Simulation summary

- 4H-SiC, nearest-neighbor C_{i}–C_{i} pair, 4H host, defect of charge 0 at the C site having 4 Si atoms between 1.88 and 1.90 Å away: r²SCAN (remark: such values missed their lab check; the frozen core may make Si's shifts 10 to 20% too large) initial-state Si 2p core-level binding energy shift relative to the pristine crystal for an atom 1.8 Å from the defect center -0.91 eV, initial-state Si 2p core-level binding energy shift relative to the pristine crystal for an atom 2.2 Å from the defect center -0.55 eV, initial-state EB(defective) − EB(pristine) for Si 2p, averaged over 2 atoms 2.6 Å from the defect center -0.12 eV, initial-state EB(defective) − EB(pristine) for Si 2p, averaged over 2 atoms 3.1 Å from the defect center -0.23 eV, initial-state Si 2p core-level binding energy shift relative to the pristine crystal for an atom 3.5 Å from the defect center -0.05 eV
- dicobalt hexacarbonyl tert-butylacetylene adsorbed on AlN(0001), with NH2 on three in four of the top Al atoms and NH3 on the rest, undissociated, 1.00 molecules/nm²: HSE06-D3//r²SCAN+rVV10 (remark: not checked against measurements; the slab has an unscreened polarization field) E_ads (negative for stable adsorption) -0.99 eV
- L12 Al3Sc Σ5 (210)[001] STGB containing Cu substituted for Sc, areal solute density 2.68 atoms/nm²: r²SCAN + Landauer transport (remark: this method missed its lab check on pure metals' clean boundaries; may not be converged) RA_doped − RA_clean 0.7 fΩ m², resistance-area product 2.24 fΩ m², mean electron reflectivity 56.3 %, areal Landauer conductance 0.2518 ×10¹⁵ S/m²
- amorphous Ta2O5 with 4.7×10¹⁴ OH/cm², reaction O-H* + MoOF4 → O-MoF4(OH)*, 1.27 nm² supercell: ωB97M-V//r²SCAN+rVV10 (remark: r2SCAN+rVV10 missed its lab check on barriers; a lower path may exist; a proton moves first, over the path's highest saddle; one patch of a glass that a learned potential made; the slab has a lower form) transition-state energy of a proton's move on adsorption (relative to the separated reactants) -0.84 eV
- ZnGaInO4 [P2/m, No. 10], nearest-neighbor Al_{Zn}–V_{Zn} pair, Ga and Zn ordered in rows, charge 0, spin 1/2, about C1 symmetry, nucleus: Zn with 4 O at 1.97 to 2.00 Å, 2.0 Å from the atom with the most spin: DD-PBE0 on HSE06 geometries (remark: this charge is never the stable one; the isotropic part lacks core polarization) isotropic part of the zinc-67 hyperfine coupling -15.2 MHz, ⁶⁷Zn anisotropic hyperfine constant b (A∥ = a + 2b) -1.07 MHz
- zinc-blende AlAs, point defect Zn_{i}, defects of charge +2, ignoring scattering from mobile carriers: HSE06 (partly with r²SCAN force constants) + T-matrix and Boltzmann transport (remark: the same calculation in r2SCAN missed its lab check on dopants that give free carriers; the defect's scattering is probably a little low) lattice thermal conductivity κL (300 K, 1e17 defects/cm³) 99.8 W/(m K), phononic thermal conductivity at 300 K with 1 × 10¹⁸ defects per cubic centimeter 97.1 W/(m K), lattice thermal conductivity at 300 K for a defect concentration of 1 × 10¹⁹ cm⁻³ 78.8 W/(m K), lattice contribution to the thermal conductivity at 300 K with 1 × 10²⁰ defects per cm³ 38.3 W/(m K), lattice part of the thermal conductivity at 300 K with 1 × 10²¹ defects per cm³ 14.6 W/(m K)
- amorphous oxide of In and Zn in the atomic ratio 1:3, O atom (neighbours Zn at 1.92 Å (which has 4 O), In at 2.09 Å (6 O), In at 2.15 Å (5 O)), melt-quench model no. 1, without defects, 1 eV smearing, energy calibration from the experimental ZnO peak position: LAK with a full core hole on r²SCAN geometries (remark: such values missed their lab check; a learned potential made the glass) rising-edge energy at 0.25 Mb in the O K-edge absorption spectrum 531.45 eV, center of mass of the O K-edge XAS spectrum between 528 and 548 eV 538.29 eV, oxygen K-edge absorption peak energy (1st of 3 peaks) 533.2 eV, energy of the 2nd of 3 peaks in the O K-edge XANES 536.5 eV, oxygen K-edge NEXAFS peak position (3rd peak out of 3) 538.6 eV
- Si(CH3)2(OC(CF3)(CHC(CF3)(O)))* dissociation to CH3* + Si(CH3)(OC(CF3)(CHC(CF3)(O)))* on the (0001) facet of ruthenium: r²SCAN+rVV10//rev-vdW-DF2 (remark: not checked against measurements) surface reaction energy ΔE, each adsorbate in its own cell -0.51 eV
- substrate-free film of 3 cation layers cut parallel to (110) from crystalline SnO2 of the α-PbO2 structure type (Pbcn), pristine surface, indexed using lattice parameters 4.7, 5.7 and 5.2 Å: one-shot HSE06 on r²SCAN+rVV10 orbitals and geometries (remark: this method missed its lab check; the k-mesh can miss a band edge) depth of the bulk valence band maximum below the average of the two surface vacuum levels 8.77 eV
- a shorted capacitor of polar (Pca21) Hf0.5Zr0.5O2 (001) between Mo(110) electrodes, 8 cation planes thick, ordered alloy, bcc Mo strained to fit the film, abrupt single-domain model, polarization counted from cubic fluorite, polarized from bottom to top, with one O vacancy in the outermost layer at the top interface, one per 79 Å², neutral cell, planes counted from the interface that the polarization points away from: r²SCAN+rVV10 (remark: not checked against measurements) average atoms-in-molecules (AIM) charge per cation in cation layer 1 2.45 e, average atoms-in-molecules (AIM) charge per cation in cation layer 2 2.67 e, average atoms-in-molecules (AIM) charge per cation in cation layer 3 2.67 e, average atoms-in-molecules (AIM) charge per cation in cation layer 4 2.67 e, average atoms-in-molecules (AIM) charge per cation in cation layer 5 2.67 e, average atoms-in-molecules (AIM) charge per cation in cation layer 6 2.67 e
- additional F atom in a-Ti35Si22N43, for 50% equilibrium filling of the most stable site under ideal F2 gas, averaged over the simulated samples: RPBE on rescaled r²SCAN geometries (remark: not checked against measurements; the glass itself settled at a site, which makes this unsure; a learned potential made the glass) log10 of the gas pressure in bar at 25 °C -118.0, log10 of the gas pressure in bar at 100 °C -92.6, log10 of the gas pressure in bar at 400 °C -47.7
- heavily aluminum-doped ZnO (P63mc, 2.78% of the zinc replaced, 1.2×10²¹ dopant atoms/cm³), non-SOC calculation, ordered array of neutral impurities, host at its undoped r2SCAN lattice constants: HSE06 on r²SCAN geometries (remark: this method missed its lab check) electron optical mass parallel to c for the rigid-band host at equal carrier concentration 0.435 m₀, optical effective mass normal to c of the undoped host at the same electron density in the rigid-band approximation 0.453 m₀
- Cu2O(100) with 5.6 bridging OH per nm² (a model of copper's native oxide) versus amorphous SiO2 with 4.1 OH per nm², initial uptake of (cyclopentadienyl)tris(dimethylamido)hafnium with no inhibitor, precursor at 10 Pa: transition-state theory on rev-vdW-DF2//r²SCAN+rVV10 (no better than guessing on published processes) (remark: this method missed its lab check on sticking probabilities; first steps on ideal surfaces, not a film's selectivity; one patch of a glass that a learned potential made; the slab has a lower form; this approach missed its lab check on selectivity) log10(rate on oxidised Cu / rate on SiO2) at 150 °C -0.2, log10(rate on oxidised Cu / rate on SiO2) at 250 °C -1.4, log10(rate on oxidised Cu / rate on SiO2) at 350 °C -2.4
- a 6-atom Mn cluster on bare monoclinic HfO2(-111), lowest form found, unreacted with the surface: rev-vdW-DF2 (remark: the same calculation in r2SCAN+rVV10 missed its lab check; the program warned about an electronic state; a cluster changed between flat and heaped in this method; the flat form isn't level) Eb/n relative to isolated gas-phase atoms (positive = bound) 2.35 eV, energy to split into supported clusters of 4 and 2 atoms 2.68 eV, energy to split into supported clusters of 3 and 3 atoms 3.52 eV
- alpha-quartz SiO2 [P3221], Cr on Si's site, charge 0, spin 1, about C2 symmetry, nucleus: Cr with 4 O at 1.74 Å, part of the defect and with the most spin: PBEsol on HSE06 geometries (remark: transition-metal guests' couplings missed their lab check; the orbital term is left out, and may be large) isotropic ⁵³Cr hyperfine coupling constant 24.6 MHz, anisotropic hyperfine constant b of ⁵³Cr (A∥ = a + 2b) -0.42 MHz
- bond-breaking step that turns adsorbed AlHCl into adsorbed AlH plus chlorine adatom on Al/Co-terminated CoAl(110): harmonic transition-state theory on r²SCAN+rVV10//rev-vdW-DF2 (remark: the same calculation in rev-vdW-DF2 missed its lab check on barriers; the slab's lower magnetic state isn't used) log10(k1/s⁻¹), forward step, T = 200 °C 0.5, log10(k1/s⁻¹), forward step, T = 300 °C 2.6, log10(k1/s⁻¹), forward step, T = 400 °C 4.0, base-10 logarithm of the per-site reverse rate constant in s⁻¹ at 300 °C and unit coverages 8.7
- Si-I, point defect H_{i}, net spin moment: 1 μB for charge 0, 0 μB for charge -1, metastable defect configuration for charge 0: HISS (remark: one charge is never the lowest (negative U); such barriers missed their lab check, and real ones can be far lower) electron capture barrier Eb (classical, CCD, initial charge state q = 0) 0.58 eV, ΔEb for e⁻ capture (Marcus), initial charge state 0 0.47 eV
- Al(CH3)2Cl* → Al(CH3)Cl* + CH3* on acac-precovered, Al-terminated θ-CuAl2(001) (2.2 acac/nm²), 1.83 nm² cell, acac: acetylacetonate: RPBE//rev-vdW-DF2 (remark: the surface itself rearranges; the layer has a lower arrangement that the search missed; the reactant is unbound in this method, so this means little) barrier height from the adsorbed reactant to the transition state 1.17 eV
- La,Sc-codoped polar orthorhombic (Pca2_1) HfO2 with La on 6.25% and Sc on 6.25% of the cation sites and compensating vacancies on 3.12% of the O sites, fully relaxed, one Hf28La2Sc2O62 special quasirandom structure (SQS), single-domain, x_1 along the long axis and x_3 along P, with P referenced to fluorite: r²SCAN+rVV10 frozen-ion piezoelectric stress coefficient e33 0.53 C m⁻², internal-strain contribution to the piezoelectric constant e33 -2.02 C m⁻², unrelaxed-ion elastic constant C33 428 GPa
- gas-phase dissociation ZnMe(OtBu)⁻ → ZnMe + OtBu⁻: ωB97M-V//ωB97X-D3(BJ) (remark: not checked against measurements; the ion is at best metastable) energy change on dissociation at 0 K 1.85 eV
- Ge [Fd-3m, No. 227], (111)[1-10] shear loading, all other σij = 0: HSE06 on r²SCAN geometries (remark: on a coarse k-mesh that may miss the band edges) Eg at the highest stress reached with r2SCAN 0.00 eV
- SiF2N(CH3)2 on the Si-terminated C49-TiSi2(021) surface (a < c < b): r²SCAN+rVV10//rev-vdW-DF2 (remark: the same calculation in rev-vdW-DF2 missed its lab check) ΔE_form against gas-phase CH4, NH3, SiH4, HF and H2 -2.12 eV
- capture of a free electron by vapor-phase Hf(CF3)Cl3 with dissociation to HfCl3⁻ + CF3: ωB97M-V//ωB97X-D3(BJ) (remark: not checked against measurements) thermodynamic energy threshold E_thr at 0 K 1.89 eV
- amorphous oxide of In and Ga in the atomic ratio 1:2, O atom (bonded to 2 In and 1 Ga; 2.68 Å from the defect) at interstitial H (charge -1; as H on metal; nearest metals Ga at 1.5 Å, In at 3.0 Å, In at 3.0 Å, Ga at 3.1 Å and Ga at 3.2 Å): r²SCAN (remark: not checked against measurements; a learned potential made the glass; usually not the lowest form at this charge; without the cell's charged background, about 0.2 eV higher per unit of positive charge; with the core hole its sign may differ) O 1s binding energy shift without final-state effects, relative to the O average in the defect-free film -0.40 eV, O 1s BE shift (initial state only, same atom, defective minus pristine) 0.04 eV
- isolated system of one neutral helium atom and one neutral thallium atom, most stable electronic state found, plus sign indicates excess positive charge on the Tl side: scalar-relativistic r²SCAN dipole moment at R = 0.35 Å 0.00 D, dipole moment at R = 0.4 Å 0.02 D, dipole moment at R = 0.45 Å 0.02 D, dipole moment at R = 0.5 Å -0.03 D, dipole moment at R = 0.6 Å -0.25 D, dipole moment at R = 0.7 Å -1.80 D
- Si on the Co sublattice at the coincidence-site interface of B20 CoSi(001) and O-terminated α-quartz SiO2(0001), 1 antisite/1.54 nm², 8:7 surface-cell match, twist angle 0°, strain in SiO2 of 2.9% and 1.8%: PBEsol (remark: not checked against measurements; an idealized interface, with no sites tried inside the SiO2; the partner has distorted; the host has moments that may be an artifact; the interface was relaxed in a higher electronic state) solute segregation energy to the energetically preferred site from a substitutional site in bulk CoSi (negative if bound) -3.99 eV
- pristine (111) facet of Cu, ordered monolayer of the carboxylic acid C12H24O2 (R-COOH → RCOO* + ½ H2, R = undecyl), grafting density 4.55 molecules/nm², 1 per simulation cell: optB88-vdW on rev-vdW-DF2 geometries (remark: not checked against measurements; noisy by about 0.05 eV) WF of the uncoated surface 5.06 eV
- gas-phase reaction Ti(NMe2)4(AsH3) → Ti(NMe2)4 + AsH3: PBE0-D3(BJ) (remark: a ligand is only loosely held) reactant Ti-As distance to the leaving group 4.036 Å, total Wiberg-Mayer bond index to the leaving ligand 0.00, q_Bader(leaving ligand) in the reactant 0.00 e, electronic bond dissociation energy without fragment relaxation 23 kJ mol⁻¹
- hydroxylated (111) surface of bixbyite-type In2O3 with a bridging OH coverage of 3.4 nm⁻², Cl atom (in ClMoO2; bonded to Mo) of the adsorbed product of the step O-H* + MoO2Cl2 → O-MoO2Cl* + HCl, surface concentration Γ = 0.56 nm⁻²: r²SCAN ΔSCF on r²SCAN+rVV10 geometries (remark: its lab check passed, but had no case like this; the product may have lower forms) Cl 2p3/2 binding energy (referenced to the vacuum level of the adsorbate-free surface, calibrated to one measured line) 204.69 eV
- monoclinic Ga2O3, point defect V_{O}, charge +1, spin 1/2, on the O site with 3 Ga at a mean 1.91 Å, about Cs symmetry, nucleus: Ga with 3 O at 1.84 to 1.87 Å, with the most spin: PBEsol on HSE06 geometries (remark: this charge is never the stable one) ⁶⁹Ga quadrupole coupling constant 31.1 MHz, integrated spin magnetization in the atom's Voronoi volume 0.358 electrons
- interstitial H in non-crystalline Ga-Zn oxide of metal ratio Ga:Zn = 1:5, 150-atom model no. 6, EF = E_CBM, chemical potential from ½H2: HSE06 (relaxed in HSE06) (remark: a learned potential made the glass; not checked against measurements; includes a lasting rearrangement of the glass) most-stable-site formation energy (charge -1, OH plus two adjacent trapped electrons) 0.44 eV
- a-In–Ga–Zn–O with cation ratio In:Ga:Zn = 2:2:1, O atom (bonded to 3 In and 1 Zn at 2.04 to 2.37 Å), undefected host, quenched structure no. 6: LAK on r²SCAN geometries (remark: such values missed their lab check; a learned potential made the glass) ¹⁷O quadrupole coupling C_Q (eQV_zz/h) -4.76 MHz